Simulation summary

Task: estimate the G₀W₀@r²SCAN (with r²SCAN's spin-orbit coupling added) result for hexagonal InGaO3.
Answer: computed lowest direct G₀W₀ quasiparticle gap including SOC 4.03 eV and computed direct QP gap minus fundamental QP gap (G_0W_0, SOC included) 0.30 eV